Simulation summary

Crystal & Case & Method & Remark & Shortest bond between an Ru atom of the adsorbate and an Ru atom of the surface [Å] & Closest O(ads)–Ru(surf) contact [Å] & Longest Ru–O bond in the adsorbed species [Å] \\
\hline
RuO$_{4}$ on H-precovered Ru(0001) (11.8 H/nm²) & lateral cell area: 1.02 nm² & rev-vdW-DF2 & it may split as it lands & 2.84 & 2.14 & 1.95 \\